compound & symmetry & case & theory & remark & result \\
\hline
cubic intermetallic ZrFe$_4$Al & F$\bar{4}$3m, #216 & - & DFT (r2SCAN) & - & colour CIELAB (b*) 5; colour CIELAB (C*) 5 \\
tetragonal HfSiTe & P4/nmm, #129 & valence-band holes & r²SCAN + spin-orbit coupling & The undoped crystal's own electrons and holes change the coefficient by 10 μV/K or more up to 10²¹ per cm³ at 300 K, up to 10²¹ at 600 K and up to 10²¹ at 900 K, and the second set's often at heavier doping and lower temperature too. Those values, of which some even have their sign reversed, hang on the overlap, and on giving electrons and holes the same relaxation time. r2SCAN can close a real gap. HSE06 gives these bands no gap & Seebeck coefficient at 300 K (doping 1e+20 per cm³) -2 μV/K; Seebeck coefficient at 300 K (doping 1e+21 per cm³) -7 μV/K \\
tetragonal Al$_2$TeSe$_2$ & I4$_1$md, #109 & - & DFT (r2SCAN) & signs depend on the cell's orientation & second-harmonic coefficient (d33) 4.41 pm/V; second-harmonic coefficient (d31) -0.90 pm/V \\
stannite CdAg$_2$GeSe$_4$ & I$\bar{4}$2m, #121 & N$_{\mathrm{Se}}$ center & hybrid DFT (HSE06) & - & transition level above valence band (0/-1) 0.27 eV; transition level below conduction band (0/-1) 0.61 eV \\